DFT results

Within r2SCAN, YNi4In6 [I-42m] is found to have an absorption of a small sphere in water (400 to 700 nm) of 11 μm²/μm³ and an absorption of a small sphere in water (700 to 1350 nm) of 4.0 μm²/μm³.
Within HSE06, monoclinic C18H8Cl4O2 [C2/c] is found to have a calculated band gap of 3.71 eV.
Within r2SCAN, Sc5TiAs6 [C2/m] is found to have a formation energy of -1.48 eV/atom.
orthorhombic PtSiS [Pbca] was studied in r2SCAN, where its electron mass (along a) equals 0.24 m_e, its electron mass (along b) equals 0.28 m_e and its electron mass (along c) equals 0.31 m_e.
Within r²SCAN+SOC, MnRhCuAu [I-4m2] is found to have an orbital moments (spins along a, Cu) of 0.003 μB and an orbital moments (spins along a, Au) of 0.028 μB.
Within r²SCAN+rVV10, monoclinic KPrGeS4 [P21] is found to have a nearest neighbours (Ge–S) of 2.18 Å, a nearest neighbours (Pr–S) of 2.89 Å and a nearest neighbours (K–S) of 3.20 Å.
orthorhombic La2Zn5Al3 [Ibam] was studied in r2SCAN, where its field gradient Vzz (La) equals 5.70 ×10²¹ V/m², its field gradient's asymmetry (La) equals 0.04, its quadrupole coupling size (La) equals 28.4 MHz and its highest NQR line (La) equals 6.09 MHz.
tetragonal YW2Si2C [P4/mmm] was studied in r2SCAN, where its bulk modulus equals 199 GPa.
Within r2SCAN, tetragonal MgAl2S4 (magnesium thioaluminate) [I-4] is found to have a field gradient Vzz (Mg) of 0.81 ×10²¹ V/m², a field gradient's asymmetry (Mg) of 0.00, a quadrupole coupling size (Mg) of 3.88 MHz, a highest NQR line (Mg) of 1.16 MHz, a field gradient Vzz (S) of -6.69 ×10²¹ V/m² and a field gradient's asymmetry (S) of 0.75.
Within r2SCAN, CrP [P63/mmc] is found to have a nearest neighbours (Cr–P) of 2.44 Å.
tetragonal Tl2PbI2Cl2 [I4/mmm] was studied in r²SCAN+rVV10 shifted to the HSE06 gap, where its refractive index at 589 nm (across c) equals 2.30 and its refractive index at 589 nm (along c) equals 2.64.
tetragonal Mn4Pt15Al [P4/mmm] was studied in r2SCAN, where its formation energy equals -0.55 eV/atom.